Simulation summary

According to HSE06, the Ta<sub>Hf</sub>–Sc<sub>Hf</sub> center in hafnium oxide [Pca2<sub>1</sub>] (global-minimum configuration found for each charge state) (remark: the supercell may bias an open shell's anisotropy; not checked against measurements) has a lowest principal value of the force dipole tensor at defect charge q = +1, Fermi level at the top of the valence band (positive when it dilates the crystal) of -7.9 eV, an intermediate principal component of the defect elastic dipole in charge state +1, Fermi energy at the valence-band maximum, positive for a defect that expands the host of -2.3 eV and a highest elastic dipole principal value for the defect with charge +1, Fermi level at the top of the valence band (expansion positive) of -0.4 eV.
At the DD-r2SCAN level, the H<sub>i</sub>–Ca<sub>Ga</sub> center in wurtzite gallium nitride [P6<sub>3</sub>mc] (global-minimum configuration found for each charge state) (remark: not checked against measurements) shows a lowest principal value of the force dipole tensor at defect charge q = +1, Fermi level at the top of the valence band (positive when it dilates the crystal) of 14.5 eV, an intermediate principal component of the defect elastic dipole in charge state +1, Fermi energy at the valence-band maximum, positive for a defect that expands the host of 19.6 eV and a highest elastic dipole principal value for the defect with charge +1, Fermi level at the top of the valence band (expansion positive) of 20.0 eV.
At the HSE06 level, the P<sub>Si</sub>–Mg<sub>Si</sub> center in 4H-silicon carbide [P6<sub>3</sub>mc] (global-minimum configuration found for each charge state) (remark: not checked against measurements) shows a lowest principal value of the force dipole tensor at defect charge q = +1, Fermi level at the top of the valence band (positive when it dilates the crystal) of 1.9 eV, an intermediate principal component of the defect elastic dipole in charge state +1, Fermi energy at the valence-band maximum, positive for a defect that expands the host of 6.3 eV and a highest elastic dipole principal value for the defect with charge +1, Fermi level at the top of the valence band (expansion positive) of 12.4 eV.
At the HSE06 level, the Ti<sub>Zr</sub>–Mg<sub>Zr</sub> center in monoclinic zirconia (global-minimum configuration found for each charge state) (remark: not checked against measurements) shows a lowest principal value of the force dipole tensor at defect charge q = -2, Fermi level at the top of the valence band (positive when it dilates the crystal) of -11.0 eV, an intermediate principal component of the defect elastic dipole in charge state -2, Fermi energy at the valence-band maximum, positive for a defect that expands the host of -7.5 eV and a highest elastic dipole principal value for the defect with charge -2, Fermi level at the top of the valence band (expansion positive) of -0.7 eV.
At the DD-r2SCAN level, Mg on Al's site next to S on N's site in wurtzite AlN [P63mc] (in its lowest form at each charge) (remark: not checked against measurements) shows a lowest principal value of the force dipole tensor at defect charge q = +1, Fermi level at the top of the valence band (positive when it dilates the crystal) of 19.4 eV, an intermediate principal component of the defect elastic dipole in charge state +1, Fermi energy at the valence-band maximum, positive for a defect that expands the host of 22.9 eV and a highest elastic dipole principal value for the defect with charge +1, Fermi level at the top of the valence band (expansion positive) of 24.7 eV.